compound & case & theory & remark & distance between W and its nearest N neighbour [Å] & radial force constant of the shortest W–N pair [eV/Å²] & distance from W to each of its 2nd to 3rd closest N neighbors [Å] & bond-stretching force constant between tungsten and each of its 2nd to 3rd closest nitrogen atoms [eV/Å²] & interatomic distance r between W and its 4th–6th closest N atoms [Å] & bond-stretching force constant k between W and its 4th through 6th closest N atoms [eV/Å²] \\
\hline
zinc-blende boron nitride & interstitial tungsten (Wᵢ), neutral charge state & DFT-PBEsol & from a small supercell, whose images affect the defect strongly & 2.04 & 21.5 & 2.04 & 19.4 & 2.07 & 19.3 \\